[HSE06 hybrid DFT] Li2ZnAt4 in I-42m: calculated least direct gap = 3.28 eV, calculated band gap with spin-orbit coupling = 2.30 eV, calculated least direct gap with spin-orbit coupling = 2.30 eV
[r2SCAN meta-GGA] Sc5GeS4 in I4/m: colour CIELAB (L*) = 63, colour CIELAB (a*) = -6, colour CIELAB (b*) = -3, colour CIELAB (C*) = 6
[r2SCAN meta-GGA] tetragonal RbIn₄ in I4/mmm, No. 139: permittivity at 633 nm (ε1) = 0.23, permittivity at 633 nm (ε2) = 24
[r2SCAN meta-GGA] Sc2Se2S in C2/m: nearest neighbours (Sc–S) = 2.56 Å, nearest neighbours (Sc–Se) = 2.67 Å
[r2SCAN meta-GGA] monoclinic Eu₃Y(PO₄)₄ in Cm, No. 8: shear modulus = 48.1 GPa, Young's modulus = 129 GPa, Poisson ratio = 0.34, density = 5.12 g/cm³, hydrostatic bulk modulus = 128 GPa, universal anisotropy index = 8.3
[r2SCAN meta-GGA] tetragonal Ca₂MgPd₅Ga₂ in P4/mbm, No. 127: resistivity times mean free path along worst axis = 25.4 ×10⁻¹⁶ Ω m²
[r2SCAN meta-GGA] orthorhombic BaZn₄Ga₂ in Cmmm, No. 65: states at the Fermi level = 0.30 per eV per atom
[r2SCAN meta-GGA] tetragonal Sr₂Pd₄ZnGa₃ in P-4m2, No. 115: resistivity times mean free path along worst axis = 25.1 ×10⁻¹⁶ Ω m²